First-principles data

Task: estimate the HSE06@PBE result for the (100) surface of GeSiO4 [P-421m] (6.5 Å film).
Answer: computed direct gap Eg,dir 4.842 eV